HSE06 + spin-orbit coupling run on Zn0.375Cd0.625Se/CdS0.5625Se0.4375 interface on a (001) InP substrate finished: conduction band offset Ec(second layer) − Ec(first layer) = -0.179 eV, valence band offset Ev(first layer) − Ev(second layer) = 0.258 eV, computed energy gap of the first layer = 1.618 eV, computed energy gap of the second layer = 1.697 eV
HSE06 + spin-orbit coupling run on Al0.5625Ga0.4375Sb/In0.4375Al0.5625P0.4375Sb0.5625 interface on a (001) GaSb substrate finished: conduction band offset Ec(second layer) − Ec(first layer) = -0.225 eV, valence band offset Ev(first layer) − Ev(second layer) = 0.308 eV, computed energy gap of the first layer = 1.232 eV, computed energy gap of the second layer = 1.315 eV
HSE06 + spin-orbit coupling run on GaAs0.3125Sb0.6875/AlP0.3125Sb0.6875 on InP(001) finished: conduction band offset Ec(second layer) − Ec(first layer) = 0.214 eV, valence band offset Ev(first layer) − Ev(second layer) = 0.483 eV, computed energy gap of the first layer = 0.652 eV, computed energy gap of the second layer = 1.349 eV
HSE06 + spin-orbit coupling run on Zn0.875Cd0.125S0.625Te0.375/Hg0.25Zn0.75S0.625Se0.375 on GaAs(001) finished: conduction band offset Ec(second layer) − Ec(first layer) = -0.565 eV, valence band offset Ev(first layer) − Ev(second layer) = 0.538 eV, computed energy gap of the first layer = 1.869 eV, computed energy gap of the second layer = 1.842 eV